Q: What does vdW-DF-cx give for Sr2LaRuO6 in P-1 (at the lattice parameters of Ba2LaRuO6)?
A: The largest local spin magnetic moment μ_spin is 1.915 μ_B.

Q: What does TM give for weberite-type Gd3NbO7 in C222_1 (strained +3% in shear between [010] and [100])?
A: The largest local spin magnetic moment μ_spin is 6.749 μ_B.

Q: What does r2SCAN+rVV10 give for FrTlMnF5 in Pmmm?
A: The largest local spin magnetic moment μ_spin is 3.403 μ_B.

Q: What does DFT-PBEsol give for MnMoAs2 in Pmn2_1 (up-down-up-down spin configuration)?
A: The largest local spin magnetic moment μ_spin is 2.367 μ_B, the energy difference ΔE with respect to the FM-initialised solution is 166.9 meV per Mn atom and the density of states N(E) averaged over approximately EF ± 0.4 eV is 0.797 states/eV per atom.

Q: What does DFT-r2SCAN give for NaCoRhF6 in P312?
A: The largest local spin magnetic moment μ_spin is 2.758 μ_B and the median of the energy distribution of optical transitions is 8.137 eV.

Task: estimate the DFT-HSE06 result for CaCu3O4 in Cmmm ([010] axis strained by -1.5%, remaining dimensions unchanged) (remark: doubtful).
Answer: largest local spin magnetic moment μ_spin 0.647 μ_B

Q: What does r2SCAN+rVV10 give for FeMoS4Cl in P4/nmm?
A: The largest local spin magnetic moment μ_spin is 3.622 μ_B.

Task: estimate the OFR2 result for RbTiBr3 in P6_3/mmc (-2.4% biaxial strain in (11-20), no Poisson relaxation) (remark: doubtful: the k-mesh, or the interpolation on it, may be too coarse).
Answer: largest local spin magnetic moment μ_spin 1.067 μ_B

Q: What does DFT-r2SCAN give for Mg2CuHg3O6 in C2/m?
A: The largest local spin magnetic moment μ_spin is 0.686 μ_B.

Q: What does DFT-r2SCAN give for Tl2LiMnH6 in P-3m1 (at 4 GPa)?
A: The largest local spin magnetic moment μ_spin is 1.655 μ_B and the mL (most magnetic element) is -0.018 μ_B.

Q: What does DFT-HSE06 give for Ta2VSnSe8 in P3m1 (-1% uniaxial strain along [11-20])?
A: The largest local spin magnetic moment μ_spin is 1.705 μ_B.

Task: estimate the DFT-HSE06 result for MnSn2TaO8 in Cmm2.
Answer: largest local spin magnetic moment μ_spin 3.557 μ_B

Q: What does HLE17 give for LiY2RuO6 in C2/m (at 10 GPa)?
A: The largest local spin magnetic moment μ_spin is 2.070 μ_B.

Q: What does DFT-PBEsol give for Ba2VO3 in C2/m (at the lattice parameters of Sr2VO3)?
A: The largest local spin magnetic moment μ_spin is 1.883 μ_B.

Task: estimate the DFT-HSE06 result for Ba2VO3H in Immm (at 6 GPa) (remark: doubtful: the result may have an error that comes from the set-up or the analysis).
Answer: largest local spin magnetic moment μ_spin 1.507 μ_B

Q: What does DFT-HSE06 give for BaRhBiO6 in P312?
A: The largest local spin magnetic moment μ_spin is 1.142 μ_B.